First-principles data

Calculations on Ag3CuRh [Cm, No. 8] with MACE-MPA-0 (machine-learned potential) yield a ΔHf of 0.2 eV atom⁻¹.
Calculations on cubic CdO2 with optPBE-vdW yield a ΔHf of -0.7 eV atom⁻¹.
With AM05, we obtain for GaInSb6Y4 [Cm, No. 8] (remark: doubtful: it includes the strain energy of another functional's geometry) a ΔHf of -0.5 eV atom⁻¹.
Calculations on K2PdS2 [Immm, No. 71] with GGA-PBEsol yield a ΔHf of -1.0 eV atom⁻¹.